compound	space group	functional	result
YSc8	I4/mmm	DFT-r2SCAN	perceptual lightness L* 72; colour parameter a* 3; CIE b* 2; C* 4
CeCs2I4Cl2	C2/m	r²SCAN+rVV10	occupied I 5p band centre relative to the VBM -1.00 eV; electron occupation of the 3p subshell per chlorine atom 5.4; occupied Cl 3p band centre relative to the VBM -2.16 eV